First-principles data

compound; space group; method; direct absorption edge (α = 1 μm⁻¹) [eV]; calculated optical absorption onset relative to Eg [eV]; direct absorption edge (α = 10 μm⁻¹) [eV]; α_direct at λ = 589 nm [per μm]; theoretical maximum power conversion efficiency of a 0.5 μm thick solar cell from direct absorption [%]
monoclinic Cs3BiF6; P2_1/c, No. 14; r²SCAN shifted to the HSE06 gap; 6.37; 0.05; 6.40; 0.00; 0.0
Ra2OAtF; C2/m; r²SCAN shifted to the HSE06 gap + SOC; 3.46; 0.10; 4.77; 0.00; 1.4